With r2SCAN, we obtain for the (311) surface of ZrAuZn2 (space group Fm-3m, No. 225) (remark: perhaps lowered by a distortion) a surface energy of 1.24 J/m².

Calculations on the (110) surface of Nb5Sb4 (space group I4/m, No. 87) with r2SCAN yield a surface energy of 0.73 J/m².